Calculated properties

At the DFT (PBE) level, ordered Na0.5Li0.5NbO3 (R3) shows an enthalpy of formation of -2.57 eV/atom. According to DFT (PBEsol), Sc3AlGa2N6 (C2/m) has an enthalpy of formation of -1.19 eV/atom.